Calculated properties

crystal	case	functional	remark	standard Gibbs energy change at 25 °C [kJ/mol]
aqueous conversion of [Pt(SO4)(OH)(H2O)2]⁻ (square planar, singlet, ligand bound by 1 sulfuryl O) to [Pt(SO4)(OH)(H2O)]⁻ (square planar, singlet, ligand bound by 2 sulfuryl O)	balanced by liquid water; ligand, in any protonation state: sulfate	PBE0-D3(BJ)/SMD//B3LYP-D4 with no outer waters	not checked against measurements	9.5
aqueous conversion of [Sn(C2H8NO)2(OH)2]²⁺ (seesaw, singlet, ligand bound by 2 alcohol OH, protonated at amine N ×2 and coordinated alcohol O ×2) to [Sn(C2H7NO)2]²⁺ (seesaw, singlet, ligand bound by 2 alcohol OH and 2 amine N, protonated at coordinated alcohol O ×2)	balanced by liquid water; ligand, in any protonation state: ethanolamine	ωB97M-V/SMD//B3LYP-D4 with 12 explicit outer waters and a learned potential's vibrations	not checked against measurements; unsure by about 10 kJ/mol	17.0
aqueous conversion of [CoI2(H2O)4] (octahedral, quartet) to [CoI2(H2O)2] (tetrahedral, quartet)	balanced by liquid water	LC-ωPBE-D3(BJ)/SMD//B3LYP-D4 with no outer waters	not checked against measurements	-11.3
aqueous conversion of [Fe(C5H8NO4)(OH)(H2O)3]⁺ (octahedral, sextet, ligand bound by 1 amine N and 1 carboxyl O, protonated at carboxyl O) to [Fe(C5H8NO4)(OH)(H2O)4]⁺ (octahedral, sextet, ligand bound by 1 carboxyl O, protonated at amine N)	balanced by liquid water; ligand, in any protonation state: L-glutamate	r2SCAN-D4/SMD//B3LYP-D4 with no outer waters	not checked against measurements	0.2
aqueous conversion of [As(H2PO4)2(OH)] (trigonal pyramidal, singlet, ligand bound by 2 phosphoryl O, protonated at phosphoryl O ×4) to [As(H2PO4)2(OH)(H2O)] (seesaw, singlet, ligand bound by 2 phosphoryl O, protonated at phosphoryl O ×4)	balanced by liquid water; ligand, in any protonation state: phosphate	ωB97M-V/SMD//B3LYP-D4 with no outer waters	not checked against measurements	18.9
the aqueous conversion of [Fe(H3SiO4)(OH)(H2O)4] (octahedral, quintet, ligand bound by 1 O, protonated at O ×3) to [Fe(H3SiO4)(OH)(H2O)3] (square pyramidal, quintet, ligand bound by 1 O, protonated at O ×3)	balanced by liquid water; ligand, in any protonation state: silicate	ωB97M-V/SMD//B3LYP-D4 with no outer waters	not checked against measurements	-7.9
the aqueous conversion of [Sc(C6H5O7)(H2O)4] (distorted pentagonal bipyramidal, singlet, ligand bound by 1 alcohol O and 2 carboxyl O, protonated at carboxyl O) to [Sc(C6H5O7)(H2O)3] (octahedral, singlet, ligand bound by 1 alcohol O and 2 carboxyl O, protonated at carboxyl O)	balanced by liquid water; ligand, in any protonation state: citrate	ωB97M-V/SMD//B3LYP-D4 with no outer waters	not checked against measurements	1.1
the aqueous conversion of [Hf(C2H3O2)2(H2O)4]²⁺ (dodecahedral, singlet, ligand bound by 4 carboxyl O) to [Hf(C2H3O2)2(H2O)6]²⁺ (dodecahedral, singlet, ligand bound by 2 carboxyl O)	balanced by liquid water; ligand, in any protonation state: acetate	PBE0-D3(BJ)/SMD//B3LYP-D4 with no outer waters	not checked against measurements	26.1
the aqueous conversion of [As(C4H2O6)(OH)3]²⁻ (octahedral, singlet, ligand bound by 2 alcohol O and 1 carboxyl O) to [As(C4H3O6)(OH)4]²⁻ (octahedral, singlet, ligand bound by 1 alcohol O and 1 carboxyl O, protonated at alcohol O)	balanced by liquid water; ligand, in any protonation state: L-tartrate	LC-ωPBE-D3(BJ)/SMD//B3LYP-D4 with no outer waters	not checked against measurements	4.7
aqueous conversion of [Y(C2H3O2)(OH)(H2O)5]⁺ (distorted dodecahedral, singlet, ligand bound by 2 carboxyl O) to [Y(C2H3O2)(OH)(H2O)4]⁺ (pentagonal bipyramidal, singlet, ligand bound by 2 carboxyl O)	balanced by liquid water; ligand, in any protonation state: acetate	ωB97M-V/SMD//B3LYP-D4 with no outer waters	not checked against measurements	-4.7
the aqueous conversion of [Co(C5H7O2)2(H2O)2] (octahedral, quartet, ligand bound by 4 carbonyl O) to [Co(C5H7O2)2] (tetrahedral, quartet, ligand bound by 4 carbonyl O)	balanced by liquid water; ligand, in any protonation state: acetylacetonate	r2SCAN-D4/SMD//B3LYP-D4 with no outer waters	not checked against measurements	8.9
aqueous conversion of [Sc(NH2O)(H2O)5]²⁺ (distorted pentagonal bipyramidal, singlet, ligand bound by 1 O on N and 1 amine N) to [Sc(NH2OH)(OH)(H2O)4]²⁺ (octahedral, singlet, ligand bound by 1 O on N, protonated at amine N)	balanced by liquid water; ligand, in any protonation state: hydroxylamine	PBE0-D3(BJ)/SMD//B3LYP-D4 with no outer waters	not checked against measurements	13.0
the aqueous conversion of [Ba(C2O4)(OH)(H2O)6]⁻ (distorted dodecahedral, singlet, ligand bound by 1 carboxyl O) to [Ba(C2O4)(OH)(H2O)5]⁻ (capped trigonal prismatic, singlet, ligand bound by 1 carboxyl O)	balanced by liquid water; ligand, in any protonation state: oxalate	ωB97M-V/SMD//B3LYP-D4 with no outer waters	not checked against measurements	-4.8
aqueous conversion of [Mg(C4H5O6)(H2O)5]⁺ (octahedral, singlet, ligand bound by 1 carboxyl O, protonated at alcohol O ×2 and carboxyl O) to [Mg(C4H5O6)(H2O)4]⁺ (octahedral, singlet, ligand bound by 1 alcohol OH and 1 carboxyl O, protonated at alcohol O, carboxyl O and coordinated alcohol O)	balanced by liquid water; ligand, in any protonation state: L-tartrate	ωB97M-V/SMD//B3LYP-D4 with 12 explicit outer waters and a learned potential's vibrations	not checked against measurements; unsure by about 10 kJ/mol	7.0
aqueous conversion of [In(C5H8NO2)(H2O)4]²⁺ (octahedral, singlet, ligand bound by 1 amine N and 1 carboxyl O) to [In(C5H9NO2)(OH)(H2O)5]²⁺ (pentagonal bipyramidal, singlet, ligand bound by 1 carboxyl O, protonated at amine N)	balanced by liquid water; ligand, in any protonation state: L-prolinate	r2SCAN-D4/SMD//B3LYP-D4 with no outer waters	not checked against measurements	12.5
aqueous conversion of [Ge(H2PO4)2(OH)3]⁻ (trigonal bipyramidal, singlet, ligand bound by 2 phosphoryl O, protonated at phosphoryl O ×4) to [Ge(HPO4)(H2PO4)(OH)2]⁻ (tetrahedral, singlet, ligand bound by 2 phosphoryl O, protonated at phosphoryl O ×3)	balanced by liquid water; ligand, in any protonation state: phosphate	PBE0-D3(BJ)/SMD//B3LYP-D4 with no outer waters	not checked against measurements	-14.0
aqueous conversion of [Y(H3SiO4)(OH)(H2O)6]⁺ (square antiprismatic, singlet, ligand bound by 1 O, protonated at O ×3) to [Y(H3SiO4)(OH)(H2O)4]⁺ (octahedral, singlet, ligand bound by 1 O, protonated at O ×3)	balanced by liquid water; ligand, in any protonation state: silicate	ωB97M-V/SMD//B3LYP-D4 with no outer waters	not checked against measurements	12.9
aqueous conversion of [Y(C6H4O7)(H2O)5]⁻ (square antiprismatic, singlet, ligand bound by 1 alcohol O and 2 carboxyl O) to [Y(C6H5O7)(OH)(H2O)4]⁻ (dodecahedral, singlet, ligand bound by 1 alcohol OH and 2 carboxyl O, protonated at coordinated alcohol O)	balanced by liquid water; ligand, in any protonation state: citrate	ωB97M-V/SMD//B3LYP-D4 with 12 explicit outer waters and a learned potential's vibrations	not checked against measurements; unsure by about 10 kJ/mol	10.0
aqueous conversion of [Sc(C2H4NO2)(OH)(H2O)4]⁺ (pentagonal bipyramidal, singlet, ligand bound by 1 amine N and 1 carboxyl O) to [Sc(C2H4NO2)(OH)(H2O)3]⁺ (octahedral, singlet, ligand bound by 1 amine N and 1 carboxyl O)	balanced by liquid water; ligand, in any protonation state: glycinate	LC-ωPBE-D3(BJ)/SMD//B3LYP-D4 with no outer waters	not checked against measurements	-10.1
aqueous conversion of [Hf(C2H4NO2)(OH)(H2O)4]²⁺ (pentagonal bipyramidal, singlet, ligand bound by 1 O on N and 1 carbonyl O, protonated at amide N) to [Hf(C2H4NO2)(OH)(H2O)5]²⁺ (dodecahedral, singlet, ligand bound by 1 O on N and 1 carbonyl O, protonated at amide N)	balanced by liquid water; ligand, in any protonation state: acetohydroxamate	PBE0-D3(BJ)/SMD//B3LYP-D4 with no outer waters	not checked against measurements	22.1
the aqueous conversion of [SrBr(H2O)7]⁺ (square antiprismatic, singlet) to [SrBr(H2O)6]⁺ (pentagonal bipyramidal, singlet)	balanced by liquid water	ωB97M-V/SMD//B3LYP-D4 with 12 explicit outer waters and a learned potential's vibrations	not checked against measurements; unsure by about 10 kJ/mol	0.0
aqueous conversion of [Ti(C10H14N2O8)(H2O)2]²⁺ (square antiprismatic, singlet, ligand bound by 2 amine N and 4 carboxyl O, protonated at carboxyl O ×2) to [Ti(C10H14N2O8)(H2O)]²⁺ (capped trigonal prismatic, singlet, ligand bound by 2 amine N and 4 carboxyl O, protonated at carboxyl O ×2)	balanced by liquid water; ligand, in any protonation state: ethylenediaminetetraacetate	ωB97M-V/SMD//B3LYP-D4 with 12 explicit outer waters and a learned potential's vibrations	not checked against measurements; unsure by about 10 kJ/mol; a species often fell apart among outer waters	16.0
aqueous conversion of [Co(SO4)(OH)(H2O)4] (octahedral, singlet, ligand bound by 1 sulfuryl O) to [Co(SO4)(OH)(H2O)3] (octahedral, quintet, ligand bound by 2 sulfuryl O)	balanced by liquid water; ligand, in any protonation state: sulfate	ωB97M-V/SMD//B3LYP-D4 with no outer waters	not checked against measurements	15.1
the aqueous conversion of [Hf(C4H3O5)(OH)(H2O)3] (distorted capped octahedral, singlet, ligand bound by 1 alcohol O and 2 carboxyl O) to [Hf(C4H4O5)(OH)2(H2O)2] (pentagonal bipyramidal, singlet, ligand bound by 1 alcohol OH and 2 carboxyl O, protonated at coordinated alcohol O)	balanced by liquid water; ligand, in any protonation state: L-malate	LC-ωPBE-D3(BJ)/SMD//B3LYP-D4 with no outer waters	not checked against measurements	-4.5